Simulation summary

Q: What does r2SCAN give for TaCoNi<sub>2</sub> in No. 38?
A: The enthalpy of formation is -0.26 eV/atom.

Q: What does HSEsol give for Ba<sub>16</sub>InAl<sub>7</sub>TaSb<sub>7</sub>S<sub>40</sub> in No. 8?
A: The enthalpy of formation is -1.57 eV/atom.

As measured, SiC (P63mc) has a formation enthalpy of -0.345 eV/atom (4H).
Task: estimate the HSE06 result for 4H-SiC in P63mc.
Answer: enthalpy of formation -0.28 eV/atom

Task: estimate the r2SCAN result for Rh2CuGa4 in R3m.
Answer: enthalpy of formation -0.47 eV/atom

Q: What does r2SCAN give for Sc<sub>2</sub>Co<sub>3</sub>Si<sub>4</sub> in No. 64?
A: The enthalpy of formation is -0.68 eV/atom.

Task: estimate the r2SCAN result for Fe<sub>2</sub>Co<sub>3</sub>Al in No. 164.
Answer: enthalpy of formation -0.34 eV/atom

Q: What does r2SCAN+rVV10 give for 1T-TiSeS in P3m1?
A: The enthalpy of formation is -1.41 eV/atom.

Q: What does r2SCAN give for Zn<sub>7</sub>Ge(SH)<sub>12</sub>F<sub>4</sub> in No. 5?
A: The enthalpy of formation is -0.76 eV/atom.

Q: What does r2SCAN give for cubic InNi4Tb in F-43m?
A: The enthalpy of formation is -0.38 eV/atom.

Q: What does r2SCAN give for CuAlGe2P4 in I-4?
A: The enthalpy of formation is -0.30 eV/atom.

Task: estimate the r2SCAN+rVV10 result for RaTiO<sub>3</sub> in No. 221.
Answer: enthalpy of formation -3.35 eV/atom

Q: What does r2SCAN give for Ti<sub>2</sub>Mo<sub>6</sub>Al in No. 164?
A: The enthalpy of formation is -0.08 eV/atom.

Task: estimate the r2SCAN result for K2Si2H7 in R3.
Answer: enthalpy of formation -0.15 eV/atom

Task: estimate the r2SCAN+U result for Ba<sub>16</sub>Ni<sub>15</sub>MnO<sub>32</sub> in No. 10.
Answer: enthalpy of formation -2.03 eV/atom

Task: estimate the r2SCAN result for Zr<sub>15</sub>MoO<sub>6</sub>N<sub>18</sub> in No. 146.
Answer: enthalpy of formation -2.13 eV/atom

Q: What does r2SCAN give for SrAu<sub>2</sub>O<sub>4</sub> in No. 88?
A: The enthalpy of formation is -1.24 eV/atom.

Q: What does r2SCAN+rVV10 give for Ba<sub>13</sub>B<sub>66</sub> in No. 38?
A: The enthalpy of formation is -0.48 eV/atom.

Q: What does r2SCAN give for Al<sub>2</sub>N<sub>3</sub>H<sub>3</sub> in No. 36?
A: The enthalpy of formation is -0.95 eV/atom.

Task: estimate the r2SCAN result for Ba<sub>2</sub>YAlO<sub>5</sub> in No. 11.
Answer: enthalpy of formation -3.35 eV/atom

Q: What does r2SCAN+rVV10 give for MgNiP<sub>2</sub>S<sub>6</sub> in No. 4?
A: The enthalpy of formation is -0.66 eV/atom.

Q: What does HSE06 give for Sc<sub>2</sub>V<sub>4</sub>O<sub>9</sub> in No. 165?
A: The enthalpy of formation is -3.06 eV/atom.

Task: estimate the B3LYP result for TlAu<sub>18</sub>Al<sub>17</sub>S<sub>36</sub> in No. 164.
Answer: enthalpy of formation -0.88 eV/atom

Task: estimate the r2SCAN+U result for TaVO<sub>5</sub> in No. 85.
Answer: enthalpy of formation -2.77 eV/atom

Q: What does r2SCAN give for SrTa<sub>2</sub>Sb<sub>2</sub>O<sub>9</sub> in No. 155?
A: The enthalpy of formation is -2.53 eV/atom.

Q: What does HSEsol give for Ba<sub>14</sub>Ag<sub>14</sub>Sb<sub>13</sub>P in No. 174?
A: The enthalpy of formation is -0.92 eV/atom.

Task: estimate the HSEsol result for GdCuGe<sub>24</sub>Si<sub>32</sub>P<sub>5</sub>H in No. 1.
Answer: enthalpy of formation 0.00 eV/atom

Task: estimate the r2SCAN result for Zn<sub>5</sub>Sn<sub>3</sub>P<sub>6</sub>Te<sub>2</sub> in No. 217.
Answer: enthalpy of formation -0.34 eV/atom

Q: What does r2SCAN give for LiNiSn in No. 11?
A: The enthalpy of formation is -0.28 eV/atom.

Q: What does PBEsol give for TiSn<sub>4</sub>O<sub>6</sub> in No. 114?
A: The enthalpy of formation is -1.78 eV/atom.

Task: estimate the r2SCAN result for Sr<sub>10</sub>PbBi<sub>4</sub>HfO<sub>24</sub> in No. 2.
Answer: enthalpy of formation -2.34 eV/atom

Task: estimate the r2SCAN+U result for LiNi8Ga3O16 in Pm.
Answer: enthalpy of formation -1.40 eV/atom

Task: estimate the r2SCAN result for CsAlO<sub>2</sub> in No. 15.
Answer: enthalpy of formation -2.64 eV/atom